Simulation summary

1. ScNiP (Pnma, orthorhombic), (010)-oriented surface, 5.6 Å film: PBEsol+DMFT largest lasting moment of a d shell in the paramagnet 0.070 μB, largest instantaneous moment of a d shell 1.008 μB, mass enhancement of the quasiparticles 1.159
2. Sc2PdAg (Fm-3m, cubic), (110)-oriented surface, 4.7 Å film: hybrid DFT (HSE06) calculated band gap 0.00 eV
3. MnFe2Ni2 (R-3m, rhombohedral): PET-OMat-S (machine-learned potential) elastic constant C44 36.93 GPa, Poisson's ratio (Hill average) 0.379, longitudinal speed of sound in a polycrystal 4.978 km/s, transverse speed of sound in a polycrystal 2.199 km/s, elastic Debye temperature 328.4 K
4. RhTeBr (P3m1, trigonal), two-dimensional crystal, 2 layers: HISS calculated smallest direct gap 2.445 eV
5. Mg5La2Y (I4/mmm, tetragonal), (110)-oriented surface, 12.9 Å film: DFT (r2SCAN) mean distance to the nearest neighbour 3.178 Å, distance between the film's outermost nuclei 10.45 Å, shortest distance between two atoms 2.996 Å
6. GaAl2As3 (Pmn2_1, orthorhombic), (100)-oriented surface, 4.0 Å film: TASK ionization potential 5.85 eV
7. BaCeN2 (P6_3/mmc, hexagonal), neutral nitrogen vacancy, 32-atom cell: DD-r2SCANH (remark: doubtful: the moment doesn't fit the electron count, so bands are partly filled on this k-mesh) calculated widest gap near the Fermi level 0.424 eV, calculated gap between filled and empty levels 0.000 eV, net spin moment of the cell 0.500 μB, largest spin moment on one atom 0.064 μB
8. Pb8Te (I4/mmm, tetragonal): optPBE-vdW density of states within about 0.2 eV of the Fermi level 0.606 states/eV per atom
9. HgZn2Cd2STe4 (C2): PET-OMat-S+D3(BJ) (machine-learned potential) volume 29.8 Å³ per atom
10. Ca2YAu2AgIn3 (Cm, monoclinic): DFT (r2SCAN) lattice constant a 7.978 Å, lattice constant b 13.76 Å, lattice constant c 3.821 Å
11. TaNbC2 (P2/m), neutral Nb vacancy (site 2 of 2), 24-atom cell: DFT (PBEsol) density of states within about 0.4 eV of the Fermi level 0.306 states/eV per atom
12. BaLa2RuO6 (R-3, rhombohedral), neutral barium on the lanthanum site, 40-atom cell: r2SCAN+rVV10 net spin moment of the cell 9 μB, largest spin moment on one atom 1.793 μB
13. TaMoS2Se2 (P2/m, monoclinic), two-dimensional crystal, 2 layers: EV93 work function 5.03 eV
14. InGaS2Se (Cmc21), sheet, 2 layers: HSE06+D3 calculated band gap 2.75 eV
15. WAlO4 (C2/m, monoclinic): Hartree-Fock calculated widest gap near the Fermi level 9.681 eV, calculated gap between filled and empty levels 9.681 eV
16. polar orthorhombic hafnium oxide (Pca2_1, orthorhombic), hafnium-site magnesium, 1 in 8: DFT (r2SCAN) net spin moment of the cell 2 μB, largest spin moment on one atom 0.585 μB, median energy of the optical transitions 1.951 eV
17. La4GeAs2 (I-42d), P substituting for As, 1 in 8: DFT (PBEsol) density of states within about 0.4 eV of the Fermi level 0.778 states/eV per atom
18. Sn2Pt2S7Te (Cm, monoclinic): r2SCANh calculated widest gap near the Fermi level 1.154 eV, calculated gap between filled and empty levels 1.154 eV
19. L12 TaIr3, tantalum-site bismuth, 1 in 8: DFT (r2SCAN) lattice constant a 3.915 Å, mean distance from the doped site to its 12 nearest neighbours 2.841 Å, change in volume per atom 1.304 %
20. Pd2AgAuSb8 (I4/mmm, tetragonal): DFT (PBEsol) density 8.412 g/cm³, mean distance to the nearest neighbour 2.856 Å, lattice constant a 6.592 Å, lattice constant c 13.55 Å, mean distance from Au to its 8 nearest neighbours 2.913 Å, mean distance from Ag to its 8 nearest neighbours 2.928 Å
21. MgIrRhAl (F-43m), (110) surface, 8.5 Å film: DFT (r2SCAN) (remark: doubtful) density of states within about 0.2 eV of the Fermi level 0.527 states/eV per atom
22. SrPt4P6 (C2/c, monoclinic), phosphorus-site arsenic (site 3 of 3), 1 in 24: DFT (r2SCAN) lattice constant a 8.322 Å, lattice constant b 8.021 Å, lattice constant c 11.52 Å, mean distance from the doped site to its 4 nearest neighbours 2.425 Å, change in volume per atom 0.555 %
23. AgBi2F8 (C2/m, monoclinic), (110)-oriented surface, 3.5 Å film: DFT (r2SCAN) surface energy 0.28 J/m²
24. RbKMg6Cd2P6 (Fmm2): mBEEF (remark: doubtful) hole mass (harmonic mean over directions) 0.918 m_e